DFT results

* orthorhombic Al2Mo3O12: HSE06 hybrid DFT calculated direct band gap 5.48 eV, calculated band-gap energy (incl. SOC) 5.42 eV, density 3.39 g/cm3, energy relative to competing phases -56 meV atom⁻¹